formula & symmetry & system & method & V/N [A^3/atom] \\
\hline
Cs2NaInH6 & Fm-3m, #225 & external pressure of 1.5 GPa & r2SCAN+D3(BJ)-ATM & 16.1 \\
MgMnAl & Pmmm, #47 & - & MACE-MPA-0 (machine-learned potential) & 18.8 \\
K2HfRuO6 & Fm-3m, #225 & - & MACE-MPA-0 (machine-learned potential) & 13.1 \\
PtSnTe3S & P3m1, #156 & - & HSE06+D3(BJ) & 24.1 \\